First-principles data

When a C atom (in C2H5S; bonded to 3 H and C) of reacted EtSH (split into C2H5S (on La) and H (on O)) on hydroxyl-covered hexagonal La2O3(0001) bearing 10.0 OH groups per square nanometer (coverage 0.83 per nm²) is calculated with r²SCAN+rVV10 (remark: one of several forms of this termination; the surface is metastable, as it has a lower form; other products may be lower), the min. C-H bond distance is 1.09 Å, the C-H bond length (max) is 1.10 Å, the C-C bond distance is 1.52 Å and the height above the topmost non-hydrogen atom of the adsorbate-free surface is 2.0 Å.

When a C atom (in C7H14HfN3; bonded to 3 H and N; one of 2 alike) of the adsorbed product of the step N-Hf(C5H5)(NMe2)2* + N2H4 → N-Hf(C5H5)(NMe2)(NHNH2)* + HNMe2 (earlier: HfCp(NMe2)3 binds at N-H and loses NMe2 as HNMe2) on β-Si3N4(0001) with 6.0 NH2 and 6.0 NH per nm² (coverage 0.67 per nm²) is calculated with r²SCAN+rVV10 (remark: the product may have lower forms), the min. C-H bond distance is 1.09 Å, the C-H bond length (max) is 1.10 Å, the carbon–nitrogen bond length is 1.45 Å and the height above the topmost non-hydrogen atom of the adsorbate-free surface is 3.3 Å.

We ran r²SCAN+rVV10 on a C atom (in C9H22N3, which has no bond to the surface; bonded to 3 H and N; one of 2 alike) of reacted N,N'-diisopropyl-N'',N''-dimethylguanidine (turned into C9H22N3 (with H from the slab, with no bond to the surface)) on α-cristobalite SiO2 (101) with silanol number α_OH = 4.9 nm⁻² (single silanols) (coverage 0.61 per nm²) (remark: other products may be lower) and found that its min. C-H bond distance is 1.08 Å, its C-H bond length (max) is 1.09 Å, its carbon–nitrogen bond length is 1.46 Å and its height above the topmost non-hydrogen atom of the adsorbate-free surface is 1.3 Å.

When a C atom (in C6H18N3Sn; bonded to 3 H and N; one of 6 alike) of reacted Sn(NMe2)4 (split into C6H18N3Sn (on Si) and C2H6N (on Si)) on clean Si(100)-p(2×2) with buckled dimers (coverage 0.85 per nm²) is calculated with r²SCAN+rVV10 (remark: other products may be lower), the min. C-H bond distance is 1.09 Å, the C-H bond length (max) is 1.10 Å, the carbon–nitrogen bond length is 1.48 Å and the height above the topmost non-hydrogen atom of the adsorbate-free surface is 1.4 Å.